* Ba₃Pd₄Au₄ in I4̄3m: r²SCAN interband onset 0.45 eV, plasmonic quality −ε1/ε2 at 633 nm 0.16, sunlight absorbed by an opaque piece 46 %, daylight through a 10 nm film 28 %, mean interband ε2 from 800 to 2500 nm 25
* MgTi in P4/nmm: r²SCAN net magnetic moment 0.00 μB/atom
* Ag₂CuPt₂O₆ in C2/m: r²SCAN sizes of spin moments (with spin-orbit coupling, Cu) 0.67 μB
* AcPdScTe₃ in P2₁/m: r2SCAN+rVV10 nearest neighbours (Pd–Te) 2.70 Å, nearest neighbours (Sc–Te) 2.81 Å, nearest neighbours (Ac–Te) 3.29 Å
* Y₂Cu₂O₂TeSe in P4mm: r²SCAN electrons per atom (filled shells, Y 4d) 1.3, band centre from the valence band top (filled shells, Y 4d) -4.70 eV, electrons per atom (filled shells, Cu 3d) 9.8, band centre from the valence band top (filled shells, Cu 3d) -2.40 eV, electrons per atom (filled shells, O 2p) 4.9, band centre from the valence band top (filled shells, O 2p) -4.46 eV
* Sr₂AuN in R3̄m: r2SCAN shifted to the HSE06 gap refractive index at 589 nm (across c) 3.50, refractive index at 589 nm (along c) 3.99
* ScNiSi₂ in Cmcm: r²SCAN bulk modulus 142 GPa
* C26H26O8 in P-1: r2SCAN+rVV10 shear modulus 6.9 GPa, Young's modulus 17.6 GPa, Poisson ratio 0.27, density 1.44 g/cm³, hydrostatic bulk modulus 11.4 GPa, universal anisotropy index 1.8
* SrCaAg in Pnma: r²SCAN absorption of a small sphere in water (400 to 700 nm) 61 μm²/μm³, absorption of a small sphere in water (700 to 1350 nm) 5.2 μm²/μm³
* Y₂Cu₂In in Cmmm: r²SCAN computed band gap 0.00 eV
* AgHg3SbO6 in R-3c: r2SCAN shifted to the HSE06 gap refractive index at 589 nm (across c) 2.28, refractive index at 589 nm (along c) 2.14
* C₆H₂₀N₂O₉Pt in P1̄: r2SCAN+rVV10 electrons per atom (filled shells, N 2p) 4.2, band centre from the valence band top (filled shells, N 2p) -6.64 eV, electrons per atom (filled shells, H 1s) 0.5, band centre from the valence band top (filled shells, H 1s) -6.51 eV, electrons per atom (filled shells, Pt 5d) 7.8, band centre from the valence band top (filled shells, Pt 5d) -3.59 eV
* calciborite (CaB2O4) in Pccn: r²SCAN electron mass (along b) 0.54 m_e, electron mass (along a) 0.70 m_e, electron mass (along c) 0.70 m_e
* RbLiCdS₂ in I4̄m2: r2SCAN+rVV10 computed least direct gap 2.51 eV
* Lu₅Tl₃ in P6₃/mcm: r²SCAN mean Bader charge (Lu) 1.30 e, mean Bader charge (Tl) -2.16 e
* C₆H₆Cl₂KNO₃S in P2₁/c: r2SCAN+rVV10 electrons per atom (filled shells, Cl 3p) 5.0, band centre from the valence band top (filled shells, Cl 3p) -3.06 eV